We ran PBEsol on VGaC2 (P3m1) (remark: doubtful: the average over energy may be far from the value at the Fermi level itself, and can even change the other way) and found that its electronic DOS in a window of about ±0.4 eV centered on the Fermi energy is 0.358 states/eV per atom.
We ran LDA on Pb6OS5 (C2/m) and found that its volume per atom is 23 Å^3/atom.
We ran PBEsol on LuLaMgSe4 (I4mm) and found that its calculated band gap is 1.0 eV.
When ZnSiN2 (P3m1) (-0.75% biaxial strain in the (0001) plane) is calculated with PET-OMat-S (machine-learned potential), the volume per atom is 11 Å^3/atom.
When TiCdO3 (R3c) (on the lattice of CdZrO3) is calculated with PBEsol, the average nearest-neighbor distance is 1.944 Å and the ⟨d⟩ from the Ti site to its 6 NNs is 2.099 Å.
We ran PBE on ordered In0.5Ga0.5P0.5Sb0.5 (Pmm2) and found that its unit cell dimension a is 4.253 Å, its cell parameter along the b axis is 4.313 Å, its c lattice constant is 6.130 Å, its density ρ is 4.981 g/cm^3 and its average nearest-neighbor distance is 2.559 Å.
We ran MACE-MPA-0 (machine-learned potential) on ordered Ba3Si0.5Ge0.5O5 (I-42m) (+0.5% biaxial strain in the (110) plane) and found that its volume per atom is 18 Å^3/atom.
When WMoSe2Te2 (P-6m2) (-1% uniaxial strain along [11-20]) is calculated with rev-vdW-DF2, the volume per atom is 23 Å^3/atom.